DFT results

| Crystal | Space group | Functional | Electronic density of states near the Fermi level (within about 0.4 eV) [states/eV per atom] |
|---|---|---|---|
| LaSi6 | Cmcm, no. 63 | DFT (LDA) | 0.429 |